Relaxed structures from a DFT study of a free-standing (001) film of 6 cation layers cut from polar orthorhombic (Pca21) ZrO2; polar axis c, 1×2 cell, with 2 × (OH⁻ added on the positive face and H⁺ added on the negative face), doped with 1 Zn for Zr and 1 O vacancy per 53 Å² cell

They can include metastable forms, forms that only their symmetry keeps from distorting, and reference structures, such as a clean host or a free molecule. Many lattices were held, and may come from another functional. Learned potentials proposed many of the starting structures, and made any amorphous part.

A film (4 H, 49 O, 1 Zn and 23 Zr atoms), relaxed in r2SCAN+rVV10:
77
Lattice="5.0622 0 0 0 10.5463 0 0 0 30.5" pbc="T T F"
H 1.651 1.984 7.009
O 2.258 1.345 7.41
O 2.8 4.239 7.492
H 3.557 4.863 7.454
O 4.768 6.083 8.11
O 0.37 3.292 8.323
O 0.713 8.699 8.273
O 4.498 0.633 8.716
Zr 3.642 2.523 8.737
Zr 1.278 0.016 8.819
Zr 1.259 4.994 8.788
Zr 4.165 7.796 8.945
O 2.462 6.599 9.805
O 2.886 9.278 9.802
O 2.274 1.392 10.026
O 2.763 3.936 10.045
O 0.455 4.728 10.728
O 4.639 2.162 10.788
O 4.811 7.326 10.753
O 0.589 9.945 10.835
Zr 3.842 0.307 11.148
Zr 1.611 8.148 11.175
Zr 1.38 2.87 11.348
Zr 3.702 5.445 11.31
O 2.908 9.326 12.421
O 2.452 1.419 12.477
O 2.385 6.727 12.464
O 2.758 4.094 12.57
O 4.776 0.699 13.134
O 0.432 3.341 13.239
O 4.699 5.993 13.182
O 0.519 8.63 13.367
Zr 1.513 10.461 13.63
Zr 1.367 5.144 13.836
Zr 3.805 7.805 13.829
Zr 3.761 2.425 13.888
O 2.179 1.31 14.958
O 2.391 6.552 15.031
O 2.744 3.909 15.077
O 2.699 9.235 15.056
O 4.637 1.864 15.693
O 0.36 4.607 15.708
O 4.709 7.309 15.747
Zr 1.326 2.73 16.245
Zr 3.661 5.456 16.338
Zr 1.446 8.128 16.336
Zn 3.714 0.071 16.353
O 0.442 9.873 16.846
O 2.43 1.303 17.542
O 2.642 4.003 17.573
O 2.165 6.608 17.582
O 2.78 9.1 17.767
O 0.287 3.157 18.139
O 4.559 5.967 18.249
Zr 3.555 2.447 18.806
Zr 1.182 4.979 18.818
Zr 1.347 10.345 18.769
Zr 3.545 7.65 19.042
O 0.341 8.544 19.249
O 4.625 0.697 19.383
O 2.201 1.32 20.114
O 2.589 3.806 20.072
O 2.147 6.373 20.106
O 2.587 9.191 20.382
O 0.128 4.34 20.688
O 4.428 6.975 21.015
Zr 3.772 0.276 21.339
Zr 1.034 7.997 21.258
Zr 3.398 5.209 21.386
Zr 1.4 2.715 21.547
O 4.643 1.955 21.856
O 0.143 9.592 22.043
O 2.414 4.025 22.648
O 2.157 6.834 22.633
H 1.46 0.277 22.699
O 2.208 0.907 22.652
H 1.881 6.5 23.491

A film (4 H, 49 O, 1 Zn and 23 Zr atoms), relaxed in r2SCAN+rVV10:
77
Lattice="5.0622 0 0 0 10.5463 0 0 0 30.3" pbc="T T F"
H 3.794 0.341 6.981
H 3.493 5.06 7.082
O 2.778 4.416 7.234
O 3.108 0.958 7.295
O 0.106 9.5 7.627
O 4.869 6.427 7.879
O 0.316 3.344 7.955
Zn 1.499 0.007 8.359
Zr 3.592 2.671 8.378
Zr 1.167 5.127 8.489
Zr 4.252 8.205 8.747
O 2.664 9.269 9.519
O 2.175 1.367 9.632
O 2.336 6.614 9.563
O 2.641 3.931 9.732
O 4.597 1.947 10.166
O 0.147 9.636 10.256
O 0.292 4.623 10.359
O 4.725 7.218 10.526
Zr 3.619 0.251 10.848
Zr 1.269 2.795 10.92
Zr 3.599 5.473 10.943
Zr 1.452 8.125 10.955
O 2.292 1.408 12.188
O 2.673 4.039 12.225
O 2.285 6.665 12.21
O 2.729 9.332 12.17
O 4.685 0.707 12.715
O 0.327 3.31 12.837
O 4.613 5.917 12.883
O 0.416 8.58 12.897
Zr 3.655 2.477 13.461
Zr 1.298 5.101 13.49
Zr 3.729 7.737 13.473
Zr 1.307 10.399 13.464
O 2.308 1.232 14.741
O 2.309 6.503 14.748
O 2.686 3.866 14.766
O 2.749 9.151 14.773
O 4.665 1.94 15.302
O 4.681 7.203 15.317
O 0.365 9.891 15.329
O 0.338 4.596 15.413
Zr 3.688 0.162 16
Zr 1.309 2.797 16.008
Zr 3.653 5.464 16.027
Zr 1.328 8.066 15.977
O 2.32 1.417 17.273
O 2.688 4.048 17.296
O 2.297 6.709 17.305
O 2.718 9.338 17.423
O 0.289 8.562 17.703
O 4.712 0.766 17.79
O 0.31 3.337 17.909
O 4.612 6.023 17.951
Zr 3.665 2.446 18.526
Zr 1.274 5.15 18.511
Zr 1.27 10.353 18.522
Zr 3.703 7.812 18.693
O 2.274 1.232 19.81
O 2.611 3.844 19.768
O 2.208 6.436 19.831
O 4.905 9.55 19.845
O 2.394 9.167 20.174
O 4.703 1.738 20.551
O 0.134 4.42 20.557
O 4.554 7.074 20.559
Zr 3.714 0.077 21.115
Zr 1.41 2.802 21.066
Zr 3.39 5.315 21.083
Zr 0.881 8.255 21.271
O 2.448 4.034 22.3
O 2.226 1.134 22.358
O 2.194 6.962 22.39
O 4.842 9.485 22.38
H 2.291 1.264 23.308
H 2.099 6.735 23.319

A film (4 H, 49 O, 1 Zn and 23 Zr atoms), relaxed in r2SCAN+rVV10:
77
Lattice="5.0622 0 0 0 10.5463 0 0 0 31.3" pbc="T T F"
H 3.178 3.199 6.987
O 3.55 3.461 7.832
H 4.194 10.103 7.806
O 3.494 9.473 8.069
O 0.505 0.865 8.235
O 0.976 8.395 8.333
Zn 2.521 4.705 9.026
Zr 1.757 10.114 9.099
Zr 4.633 2.301 9.273
Zr 4.427 8.002 9.386
O 1.107 3.549 9.567
O 3.382 6.246 9.676
O 3.028 1.092 10.108
O 0.394 9.5 10.528
O 3.574 3.747 10.591
O 2.97 8.992 10.715
O 0.474 6.834 10.792
O 0.342 1.546 11.078
Zr 1.95 2.808 11.482
Zr 4.265 5.433 11.617
Zr 4.127 0.095 11.865
Zr 1.563 8.078 11.933
O 0.832 4.346 12.227
O 2.877 6.616 12.656
O 2.65 1.359 12.816
O 0.218 9.192 12.95
O 3.189 3.996 13.12
O 2.788 9.273 13.354
O 0.285 6.608 13.479
O 5.035 1.096 13.606
Zr 1.734 5.192 14.068
Zr 1.501 10.504 14.36
Zr 3.912 2.542 14.454
Zr 4.07 7.914 14.453
O 0.486 3.765 14.865
O 2.509 6.727 15.356
O 0.161 9.368 15.405
O 2.408 1.476 15.479
O 2.842 4.148 15.749
O 2.639 9.44 15.988
O 4.866 6.994 16.223
O 4.809 1.718 16.296
Zr 1.332 3.013 16.748
Zr 1.216 8.327 16.963
Zr 3.551 5.677 17.069
Zr 3.598 0.343 17.19
O 0.11 4.465 17.509
O 4.962 9.49 17.959
O 2.079 1.488 18.09
O 2.052 6.764 18.107
O 2.487 4.079 18.355
O 2.332 9.355 18.653
O 4.475 1.221 18.94
O 4.401 6.507 18.981
Zr 0.946 5.217 19.371
Zr 0.873 10.509 19.607
Zr 3.234 2.613 19.72
Zr 3.133 7.825 19.891
O 4.892 3.737 20.149
O 4.472 9.394 20.622
O 1.869 1.418 20.732
O 1.605 6.713 20.759
O 2.173 4.142 20.928
O 1.906 9.358 21.314
O 4.296 1.675 21.659
O 3.968 7.08 21.717
Zr 0.736 3.075 22.12
Zr 3.186 0.184 22.232
Zr 0.394 8.251 22.237
Zr 2.799 5.392 22.44
O 4.479 4.461 22.69
O 4.4 9.558 23.293
O 1.811 1.321 23.351
O 1.835 4.06 23.505
O 1.579 7.007 23.516
H 2.078 1.804 24.143
H 1.208 6.612 24.313
